DFT results

Formula, Space group, Case, Theory, Remark, Result
Ta2WB6, R-3m, -1% uniaxial strain parallel to [11-20], PET-OMat-S (machine-learned potential), -, energy difference ΔE with respect to the unstrained lattice 1.300 meV atom⁻¹; uniaxial stress σ (positive in tension) -4.468 GPa
VAg3, I4/mmm, -, LDA, not the ground state, theoretical E_g 0.00 eV
Nb3Co4Ge4, Immm, cell parameters taken from Hf3Co4Ge4, r2SCAN, -, compression modulus 163 GPa
NaIrS2, P-3m1, -, LDA, -, compression modulus 83 GPa